Simulation summary

Compound & Space group & Case & Method & Minimum Ta–Se interatomic distance in charge state +3 [Å] & off-center displacement of Ta (charge state +3) [Å] & Minimum Ta–Se interatomic distance in charge state +2 [Å] & off-center displacement of Ta (charge state +2) [Å] & Minimum Ta–Se interatomic distance in charge state +1 [Å] & off-center displacement of Ta (charge state +1) [Å] \\
\hline
ordered Mg$_{0.125}$Zn$_{0.875}$Se & F$\bar{4}$3m & Ta atom occupying a Zn lattice site, an ordered alloy, on the 4b site with 4 Se neighbours at a mean 2.47 Å & HSE06 & 2.41 & 0.04 & 2.48 & 0.03 & 2.53 & 0.02 \\